Simulation summary

We ran DFT-r2SCAN on ordered Zn2PbSe2Te0.5S0.5 [Cm, #8] (with the lattice vectors of Zn4Hg2Se4TeS) and found that its lowest optical phonon frequency at Γ (imaginary shown as negative) is 19.91 cm-1.

When TiV2C [Cmcm, #63] is calculated with SevenNet-l3i5 (machine-learned potential) (remark: doubtful: it relaxed to a cell whose proportions differ from the given one's by over 8%), the lowest optical phonon frequency at Γ (imaginary shown as negative) is 149.4 cm-1.

We ran DFT-r2SCAN on CaGeTe2 [R-3m, #166] (under 3 GPa) and found that its lowest optical phonon frequency at Γ (imaginary shown as negative) is 69.31 cm-1, its average ε∞ is 12.40 and its long-wavelength index of refraction (isotropic average) is 3.522.

When Sc4Au3Al [R-3m, #166] (under 3 GPa) is calculated with DFT-r2SCAN, the lowest optical phonon frequency at Γ (imaginary shown as negative) is 35.54 cm-1.

We ran MACE-MPA-0 (machine-learned potential) on Ru4NiPdAl4 [Amm2] (-1.5% uniaxial strain along [001], other dimensions held) and found that its lowest optical phonon frequency at Γ (imaginary shown as negative) is 42.28 cm-1.

When Ta4CuAg2 [Cmmm, #65] is calculated with DFT-HSE06, the lowest optical phonon frequency at Γ (imaginary shown as negative) is 60.08 cm-1.

When BiSbTe3 [P2/m, #10] (under 1.5 GPa) is calculated with PET-OMAD-S+D3(BJ) (machine-learned potential), the lowest optical phonon frequency at Γ (imaginary shown as negative) is 44.08 cm-1.

We ran DFT-r2SCAN on ordered Sc0.75In0.25N [Pm-3m, #221] and found that its lowest optical phonon frequency at Γ (imaginary shown as negative) is 167.2 cm-1, its orientation-averaged phonon thermal conductivity at room temperature is 20.47 W/mK and its isotropic average of the lattice thermal conductivity tensor at room temperature in the absence of isotopic disorder is 20.50 W/mK.

When IrIn2 [P-62m] is calculated with DFT-PBEsol, the lowest optical phonon frequency at Γ (imaginary shown as negative) is 78.39 cm-1.

We ran SevenNet-l3i5+D3(BJ) (machine-learned potential) on chalcopyrite MgSiAs2 (under biaxial strain of -1.5% in the (001) plane) and found that its lowest optical phonon frequency at Γ (imaginary shown as negative) is 61.44 cm-1.

We ran DFT-PBEsol on MgCdZnSe3 [P1] and found that its lowest optical phonon frequency at Γ (imaginary shown as negative) is 41.16 cm-1, its average ε∞ is 6.443 and its long-wavelength index of refraction (isotropic average) is 2.538.

We ran DFT-r2SCAN on Sc2O2S [C2/c, #15] and found that its lowest optical phonon frequency at Γ (imaginary shown as negative) is 104.0 cm-1, its average ε∞ is 5.932 and its long-wavelength index of refraction (isotropic average) is 2.436.